DFT results

compound	case	method	remark	result
amorphous Ga-Zn-O with Ga:Zn = 1:2	Zn atom (neighbours O at 1.81, 1.84 and 2.04 Å; nearest metal Zn at 2.79 Å; 2.12 Å from the defect) at an O vacancy (charge +2; the missing O was bonded to 1 Ga and 3 Zn; nearest metals Zn at 2.1 Å, Zn at 2.3 Å, Zn at 2.5 Å, Ga at 3.1 Å and Zn at 3.3 Å)	r²SCAN	such values missed their lab check; a learned potential made the glass; includes a lasting rearrangement of the glass; the sign means little, as η is near 1	quadrupole coupling C_Q of ⁶⁷Zn 49.6 MHz; field-gradient asymmetry η 0.84
amorphous Ga-Zn-O with Ga:Zn = 1:5	Zn atom (bonded to 4 O; 2.40 Å from the defect) at interstitial H (charge +1; as a hydroxyl; nearest metals Zn at 2.4 Å, Ga at 2.5 Å, Zn at 2.6 Å, Ga at 2.6 Å and Zn at 2.8 Å)	HSE06 on r²SCAN geometries	such values missed their lab check; a learned potential made the glass	quadrupole coupling C_Q of ⁶⁷Zn 20.3 MHz
non-crystalline In–Ga–Zn oxide with [In]:[Ga]:[Zn] = 1:3:6	Zn atom (bonded to 5 O; 3.74 Å from the defect) at an O vacancy (charge 0; the missing O was bonded to 1 Ga and 2 Zn; nearest metals Zn at 1.3 Å, Ga at 1.6 Å, Ga at 2.8 Å, Zn at 2.9 Å and Zn at 3.4 Å)	r²SCAN	such values missed their lab check; a learned potential made the glass	quadrupole coupling C_Q of ⁶⁷Zn 21.7 MHz; field-gradient asymmetry η 0.67
amorphous In-Zn-O with In:Zn = 1:3	Zn atom (bonded to 4 O at 1.96 to 2.04 Å) (the higher in coupling of 2 such), melt-quench model no. 6, without defects	r²SCAN	such values missed their lab check; a learned potential made the glass	quadrupole coupling C_Q of ⁶⁷Zn 11.5 MHz; field-gradient asymmetry η 0.70
amorphous In-Zn oxide (In:Zn = 1:5)	Zn atom (bonded to 3 O and 1 H; to 4 O without the defect; 1.79 Å from the defect) at an O vacancy holding one H (charge +1; as H on metal; the missing O was bonded to 4 Zn; nearest metals Zn at 1.9 Å, Zn at 1.9 Å, Zn at 2.1 Å, Zn at 2.6 Å and Zn at 3.2 Å)	LAK on r²SCAN geometries	such values missed their lab check; a learned potential made the glass	quadrupole coupling C_Q of ⁶⁷Zn -23.2 MHz
amorphous In-Zn oxide (In:Zn = 1:2)	Zn atom (with a share of the trapped electrons; neighbours O at 1.96, 1.99 and 2.00 Å; nearest metal Zn at 2.72 Å; 3.24 Å from the defect) at an O vacancy holding one H (charge -1; as H on metal; the missing O was bonded to 2 In and 2 Zn; nearest metals Zn at 1.9 Å, In at 2.1 Å, In at 2.3 Å, Zn at 2.7 Å and Zn at 3.2 Å)	LAK on r²SCAN geometries	such values missed their lab check; a learned potential made the glass; it may ionize in a larger cell; metals trap two of the electrons, and in HSE06 such forms are almost never as stable as charge +1	quadrupole coupling C_Q of ⁶⁷Zn -7.0 MHz; field-gradient asymmetry η 0.31
amorphous Ga-Zn-O with Ga:Zn = 2:1	Zn atom (bonded to 5 O; to 6 O without the defect; 3.86 Å from the defect) at an O vacancy (charge +2; the missing O was bonded to 2 Ga and 2 Zn; nearest metals Ga at 2.1 Å, Ga at 2.3 Å, Zn at 2.4 Å, Zn at 2.7 Å and Ga at 3.6 Å)	LAK on r²SCAN geometries	such values missed their lab check; a learned potential made the glass	quadrupole coupling C_Q of ⁶⁷Zn 21.1 MHz
amorphous Ga-Zn oxide (Ga:Zn = 1:1)	Zn atom (with a share of the trapped electrons; neighbours O at 1.99, 2.02 and 2.02 Å; nearest metal Ga at 2.62 Å; 1.97 Å from the defect) at an O vacancy with one H 2.2 Å away (charge -1; as H on metal; the missing O was bonded to 1 Ga and 3 Zn; the metals nearest to the vacant site are Ga at 1.5 Å, Zn at 1.7 Å, Zn at 1.8 Å, Zn at 2.0 Å and Ga at 3.3 Å)	LAK on r²SCAN geometries	such values missed their lab check; a learned potential made the glass; metals trap two of the electrons	quadrupole coupling C_Q of ⁶⁷Zn 21.0 MHz; field-gradient asymmetry η 0.46
amorphous In-Ga-Zn oxide (In:Ga:Zn = 5:1:6)	Zn atom (bonded to 5 O; 3.78 Å from the defect) at an O vacancy (charge 0; the missing O was bonded to 3 In; nearest metals In at 1.5 Å, In at 2.2 Å, In at 2.6 Å, In at 3.5 Å and Zn at 3.5 Å)	LAK on r²SCAN geometries	such values missed their lab check; a learned potential made the glass; includes a lasting rearrangement of the glass	quadrupole coupling C_Q of ⁶⁷Zn -24.6 MHz
non-crystalline In–Ga–Zn oxide with [In]:[Ga]:[Zn] = 1:2:1	Zn atom (bonded to 4 O at 1.98 to 2.01 Å), melt-quench model no. 6, without defects	r²SCAN	such values missed their lab check; a learned potential made the glass	quadrupole coupling C_Q of ⁶⁷Zn 26.0 MHz; field-gradient asymmetry η 0.24
non-crystalline In–Ga–Zn oxide with [In]:[Ga]:[Zn] = 2:1:3	Zn atom (bonded to 4 O; 3.23 Å from the defect) at interstitial H (charge +1; as a hydroxyl; nearest metals In at 2.5 Å, In at 2.7 Å, In at 2.8 Å, Zn at 2.9 Å and Zn at 3.1 Å)	r²SCAN	such values missed their lab check; a learned potential made the glass	quadrupole coupling C_Q of ⁶⁷Zn 26.6 MHz; field-gradient asymmetry η 0.55
amorphous In-Zn-O with In:Zn = 2:1	Zn atom (bonded to 4 O; to 5 O without the defect; 3.70 Å from the defect) at an O vacancy holding two H (charge +2; as one H on metal and a hydroxyl; the missing O was bonded to 4 In; nearest metals In at 2.1 Å, In at 2.3 Å, In at 2.3 Å, In at 2.7 Å and Zn at 3.7 Å)	LAK on r²SCAN geometries	such values missed their lab check; a learned potential made the glass	quadrupole coupling C_Q of ⁶⁷Zn 34.0 MHz